Calculated properties

Mg2ZnO3 [Cc] / PBEsol / calculated widest gap near the Fermi level 2.338 eV / calculated gap between filled and empty levels 2.338 eV
rutile GeO2 [P42/mnm], (100) surface, 6.6 Å film / HSE06 / electron affinity 5.77 eV
ordered W0.5Mo0.5Se2 [#12], two-dimensional structure, 1 layer thick / PBE+D3(BJ) / mean distance to the nearest neighbour 2.534 Å / height between the outermost atoms 3.363 Å / lattice constant a 3.286 Å / lattice constant b 5.692 Å
NiPtGe2 [#31], (100) slab, 3.6 Å thick film / WC / work function 4.95 eV
SnPbO2 [#99] / LDA (remark: doubtful: it includes the strain energy of another functional's geometry) / energy of formation -1.43 eV per atom
ordered WSe0.5Te1.5 [#12], two-dimensional structure, layer count 2 / LDA / ionization potential 5.10 eV
cobalt aluminide, (110) thin film, about 8 Å thick, with platinum in place of the outermost aluminum / PBE (remark: doubtful) / work function 4.59 eV
ordered GaTe0.5Se0.5, two-dimensional structure / PBEsol (remark: doubtful) / electron affinity 3.84 eV
Zr5Ge3 [#193], Ga_Ge, 16.7% Ga substitution / PW91 / density of states within about 0.4 eV of the Fermi level 0.563 states/eV per atom
Tl2Ba [#194] / PET-OMat-S (machine-learned potential) / volume 36.0 Å³ per atom
Al3Ag [#12], (100) slab, 14.3 Å thick film / PET-OMat-S (machine-learned potential) / surface energy 0.64 J/m²
TaHfS2Se2 [#10] / PBE+D3(BJ) / lattice constant a 5.949 Å / lattice constant b 3.505 Å / lattice constant c 6.085 Å / density 7.613 g/cm³ / mean distance to the nearest neighbour 2.529 Å / β of the conventional cell 91.19 °